Calculated properties

MgV$_4$O$_8$ (C2, No. 5) by r2SCAN+U => electron density-of-states effective mass 5.7 m0, N$_c$ at 300 K 3.4e+20 cm^-3, spacing of the two lowest conduction bands in the spin channel of the CBM 0.02 eV, effective mass of holes 27 m0, m*$_{DOS}$,h 20 m0, N$_V$ (300 K) 2.2e+21 cm^-3
NaRb2OBr (P4/mmm, tetragonal) by r2SCAN+rVV10 => electron density-of-states effective mass 0.37 m0, N$_c$ at 300 K 5.7e+18 cm^-3, E$_{CB2}$ − E$_{CB1}$ 2.04 eV, effective mass of holes 1.7 m0, m*$_{DOS}$,h 9.7 m0, N$_V$ (300 K) 7.6e+20 cm^-3